Computed values

[r2SCAN+rVV10] triclinic Ag₄Se₅Sn (space group P1̄): net magnetization = 0.00 μB per atom
[HSE06] orthorhombic GdNO₄ (space group Aem2): computed energy band gap = 4.75 eV